Simulation summary

## MoW₃Te₈ in Pm, #6, Vac_Te⁰ (site 1 of 8), 24-atom host supercell
PBE+D3(BJ) results
electronic density of states near the Fermi level (within about 0.4 eV): 0.360 states/eV per atom

## Hf4Ti2C3N3 in C2/m
GGA-PBE results
electronic density of states near the Fermi level (within about 0.4 eV): 0.265 states/eV per atom

## GaAl₂Nb in I4̄m2, #119
WC results
electronic density of states near the Fermi level (within about 0.4 eV): 0.172 states/eV per atom

## Ti4Ge3Si5 in C2
r²SCAN results
electronic density of states near the Fermi level (within about 0.4 eV): 0.341 states/eV per atom

## Sn4Bi2Se7 in C2/m
DFT-LDA results
remark: doubtful: the average over energy may be far from the value at the Fermi level itself, and can even change the other way
electronic density of states near the Fermi level (within about 0.4 eV): 0.161 states/eV per atom

## Zr₂CS MAX phase in P6₃/mmc, #194, P_C, on 1 of 8 sublattice sites
r²SCAN results
electronic density of states near the Fermi level (within about 0.4 eV): 0.257 states/eV per atom

## C15 Laves phase BaPd2 in Fd-3m, Li substituting for Pd, 1 in 16
GGA-PBEsol results
remark: doubtful
electronic density of states near the Fermi level (within about 0.4 eV): 0.325 states/eV per atom

## ZrTaN in P31m, #157
TPSS results
electronic density of states near the Fermi level (within about 0.4 eV): 0.448 states/eV per atom

## Ti₇CN₆ in R3̄m, #166, Zr_Ti (site 4 of 4), 14.3% Zr substitution
GGA-PBEsol results
electronic density of states near the Fermi level (within about 0.4 eV): 0.366 states/eV per atom

## TiZr₂HfSi₄ in Pm, #6, Vac_Si⁰ (site 1 of 4), 32-atom host supercell
r²SCAN results
electronic density of states near the Fermi level (within about 0.4 eV): 0.442 states/eV per atom

## ZnNi₄Zr in F4̄3m, #216, Vac_Zr⁰, 24-atom host supercell
DFT-LDA results
electronic density of states near the Fermi level (within about 0.4 eV): 0.748 states/eV per atom

## TaHfC₂ in R3̄m, #166
SCAN results
electronic density of states near the Fermi level (within about 0.4 eV): 0.231 states/eV per atom

## TiZr₂N₃ in P2/m, #10, Nb_Zr (site 2 of 3), 25% Nb substitution
GGA-PBEsol results
electronic density of states near the Fermi level (within about 0.4 eV): 0.396 states/eV per atom

## Mo₂WTaP₄ in Cm, #8, Pᵢ⁰, 24-atom host supercell
DFT-LDA results
electronic density of states near the Fermi level (within about 0.4 eV): 0.464 states/eV per atom

## Ni₃O₄ spinel
GGA-PBEsol results
electronic density of states near the Fermi level (within about 0.4 eV): 0.631 states/eV per atom

## NiCoSi₄ in R3̄m, #166, Si_Ni⁰, 24-atom host supercell
WC results
electronic density of states near the Fermi level (within about 0.4 eV): 0.259 states/eV per atom

## ZrAl3 in C2/m, Ge substituting for Al (site 3 of 3), 1 in 24
GGA-PBEsol results
electronic density of states near the Fermi level (within about 0.4 eV): 0.272 states/eV per atom

## MoVB₄ in Pmmm, #47
PW91 results
electronic density of states near the Fermi level (within about 0.4 eV): 0.449 states/eV per atom

## CrB-type CaSi
r²SCAN results
electronic density of states near the Fermi level (within about 0.4 eV): 0.354 states/eV per atom

## NbZrHf₂O₈ in C222, #21
WC results
electronic density of states near the Fermi level (within about 0.4 eV): 0.319 states/eV per atom

## GaZnAg₄Li₂ in P4/mmm, #123
GGA-PBEsol results
remark: doubtful: the k-mesh, or the interpolation on it, may be too coarse
electronic density of states near the Fermi level (within about 0.4 eV): 0.251 states/eV per atom
energy relative to the composition-weighted average of LiAg₂Ga and LiAg₂Zn in their Fm3̄m forms: -3.911 meV atom⁻¹

## SnAgLi₂ in Fm3̄m, #225, Ag_Sn⁰, 32-atom host supercell
GGA-PBEsol results
electronic density of states near the Fermi level (within about 0.4 eV): 0.296 states/eV per atom

## W₂MoN₃ in R32, #155, Vac_W⁰, 24-atom host supercell
r²SCAN results
electronic density of states near the Fermi level (within about 0.4 eV): 0.425 states/eV per atom

## Ga₂NP in P3m1, #156, Vac_N⁰, 36-atom host supercell
GGA-PBE results
electronic density of states near the Fermi level (within about 0.4 eV): 0.141 states/eV per atom

## Nb₃TaC₄ in Pm3̄m, #221, Vac_Nb⁰, 32-atom host supercell
GGA-PBEsol results
remark: doubtful: the k-mesh, or the interpolation on it, may be too coarse
electronic density of states near the Fermi level (within about 0.4 eV): 0.334 states/eV per atom

## Co₄SrBa₃O₁₂ in Pm, #6, Fe_Co (site 1 of 4), 12.5% Fe substitution
DFT-LDA results
electronic density of states near the Fermi level (within about 0.4 eV): 0.432 states/eV per atom
degree of spin polarisation around EF: -60.22 %
net spin magnetization integrated over the cell: 8.818 μ_B
largest atomic spin magnetic moment: 1.859 μ_B

## Sn₃NbS₈ in P3̄m1, #164
r2SCAN+rVV10 results
remark: doubtful
electronic density of states near the Fermi level (within about 0.4 eV): 0.264 states/eV per atom

## La₅Sb₃ in P6₃/mcm, #193, Pb_Sb, on 1 of 12 sublattice sites
GGA-PBE results
electronic density of states near the Fermi level (within about 0.4 eV): 1.058 states/eV per atom

## InLuLi₂ in Fm3̄m, #225
optB88-vdW results
electronic density of states near the Fermi level (within about 0.4 eV): 0.246 states/eV per atom

## Co₂IrTa in P4/mmm, #123, Co_Ta⁰, 32-atom host supercell
r²SCAN results
electronic density of states near the Fermi level (within about 0.4 eV): 0.663 states/eV per atom
degree of spin polarisation around EF: -59.05 %
largest atomic spin magnetic moment: 2.236 μ_B

## TiW₂HfO₈ in Cmmm, #65, F_O (next to 1 Hf and 2 W), on 1 of 16 sublattice sites
GGA-PBEsol results
electronic density of states near the Fermi level (within about 0.4 eV): 0.379 states/eV per atom

## Si₄Ge₂CSn in Pm, #6
optB86b-vdW results
electronic density of states near the Fermi level (within about 0.4 eV): 0.151 states/eV per atom